Calculated properties

We ran DD-r2SCAN on a W-for-Hf substitution (WHf) in monoclinic hafnium oxide (M_tot = 2 μ_B at q = -2, M_tot = 1 μ_B at q = -3, metastable state at q = -2) (remark: one charge is never the lowest (negative U); the same atoms are lower as another defect) and found that its mass-weighted displacement ΔQ between the charge states (-2/-3) is 9.04 amu^½ Å and its largest displacement of an atom between the charge states (-2/-3) is 1.24 Å.

When Ga on C's site in C (Fd-3m) (net spin 1 μB at charge 0 and 0 μB at charge -1) is calculated with HSE06 hybrid DFT, the mass-weighted displacement ΔQ between the charge states (0/-1) is 0.52 amu^½ Å and the largest displacement of an atom between the charge states (0/-1) is 0.05 Å.

When a Sr-for-Ga substitution (SrGa) in GaN (gallium nitride) (total magnetization (μB): 1 for q = 0, 0 for q = -1) is calculated with r2SCAN meta-GGA, the mass-weighted displacement ΔQ between the charge states (0/-1) is 2.10 amu^½ Å and the largest displacement of an atom between the charge states (0/-1) is 0.15 Å.

We ran HSE06 hybrid DFT on the Au interstitial (Au_i) in beta-silicon nitride (P63/m) (total magnetization (μB): 1 for q = 0, 0 for q = -1) and found that its mass-weighted displacement ΔQ between the charge states (0/-1) is 1.26 amu^½ Å and its largest displacement of an atom between the charge states (0/-1) is 0.11 Å.

When a Cr-for-Ga substitution (CrGa) in InGaZnO4 (IGZO) (P2/m) (ordered cation arrangement, net magnetization 2 μB (q = +1), 3 μB (q = 0)) is calculated with HSE06 hybrid DFT, the mass-weighted displacement ΔQ between the charge states (+1/0) is 2.93 amu^½ Å and the largest displacement of an atom between the charge states (+1/0) is 0.19 Å.

We ran HISS on a N substitutional neighboring a Si substitutional (NGe–SiGe) in Ge (germanium) (total magnetization (μB): 0 for q = +1, 1 for q = 0) and found that its mass-weighted displacement ΔQ between the charge states (+1/0) is 6.48 amu^½ Å and its largest displacement of an atom between the charge states (+1/0) is 0.59 Å.

We ran HSE06 hybrid DFT on the Y interstitial (Y_i) in Si (silicon) (total magnetization (μB): 2 for q = +1, 3 for q = 0) (remark: the spin is unsure) and found that its mass-weighted displacement ΔQ between the charge states (+1/0) is 0.76 amu^½ Å and its largest displacement of an atom between the charge states (+1/0) is 0.04 Å.

We ran DD-r2SCAN on the Fe interstitial (Fe_i) in alpha-quartz silica (total magnetization (μB): 4 for q = 0, 3 for q = -1) and found that its mass-weighted displacement ΔQ between the charge states (0/-1) is 9.25 amu^½ Å and its largest displacement of an atom between the charge states (0/-1) is 1.08 Å.

When a Ca-for-Al substitution (CaAl) in α-alumina (R-3c) (total magnetization (μB): 3 for q = +2, 2 for q = +1) is calculated with HISS (remark: the spin is unsure), the mass-weighted displacement ΔQ between the charge states (+2/+1) is 1.82 amu^½ Å and the largest displacement of an atom between the charge states (+2/+1) is 0.18 Å.

When the Ir interstitial (Ir_i) in 4H-silicon carbide (total magnetization (μB): 0 for q = +3, 1 for q = +2) is calculated with HISS (remark: one charge is never the lowest (negative U)), the mass-weighted displacement ΔQ between the charge states (+3/+2) is 1.26 amu^½ Å and the largest displacement of an atom between the charge states (+3/+2) is 0.12 Å.

When Rh on Zr's site in monoclinic ZrO2 (P21/c) (net spin 2 μB at charge +1 and 1 μB at charge 0) is calculated with HSE06 hybrid DFT, the mass-weighted displacement ΔQ between the charge states (+1/0) is 2.10 amu^½ Å and the largest displacement of an atom between the charge states (+1/0) is 0.19 Å.

We ran HISS on N on O's site in beta-Ga2O3 (C2/m) (on the O site with 3 Ga neighbours at a mean 1.87 Å, net spin 1 μB at charge +2 and 0 μB at charge +1, in a metastable form at charge +2) and found that its mass-weighted displacement ΔQ between the charge states (+2/+1) is 3.05 amu^½ Å and its largest displacement of an atom between the charge states (+2/+1) is 0.22 Å.

We ran HSE06 hybrid DFT on a N vacancy (VN) in AlN (aluminum nitride) (total magnetization (μB): 0 for q = +3, 1 for q = +2) and found that its mass-weighted displacement ΔQ between the charge states (+3/+2) is 2.50 amu^½ Å and its largest displacement of an atom between the charge states (+3/+2) is 0.24 Å.

When oxygen vacancy near the Al2O3/GaN(0001) interface (3.1 Å inside the a-Al2O3 layer, measured from interface 1 with the Ga-face (0001) of GaN, site bonded to 3 Al atoms) is calculated with HSE06 hybrid DFT (remark: one site in one model; not converged with the cell's size; a lower structure may be missing; this method missed its lab check; includes rebonding), the mass-weighted displacement ΔQ between the charge states (+2/0) is 14.6 amu^½ Å.